Simulation summary

LaPdSbO6 (P312) by DFT (r2SCAN) => bulk over shear modulus 2.68, longitudinal sound speed 5.96 km/s, transverse sound speed 2.98 km/s, mean sound speed 3.34 km/s, Debye temperature 415 K, minimum lattice thermal conductivity 1.2 W/(m K)
Pd5Cu4In (P4/mmm) by DFT (r2SCAN) (remark: metallic, and in good metals electrons carry most of the heat) => bulk over shear modulus 3.27, longitudinal sound speed 4.67 km/s, transverse sound speed 2.18 km/s, mean sound speed 2.45 km/s, Debye temperature 303 K, minimum lattice thermal conductivity 0.86 W/(m K)
HfIrPdIn (F-43m) by DFT (r2SCAN) (remark: metallic, and in good metals electrons carry most of the heat) => bulk over shear modulus 4.88, longitudinal sound speed 4.09 km/s, transverse sound speed 1.64 km/s, mean sound speed 1.86 km/s, Debye temperature 214 K, minimum lattice thermal conductivity 0.61 W/(m K)
Sr3Fe2RuO9 (P4/mmm) by r2SCAN+U (remark: metallic, and in good metals electrons carry most of the heat) => bulk over shear modulus 1.73, longitudinal sound speed 7.07 km/s, transverse sound speed 4.04 km/s, mean sound speed 4.49 km/s, Debye temperature 584 K, minimum lattice thermal conductivity 1.6 W/(m K)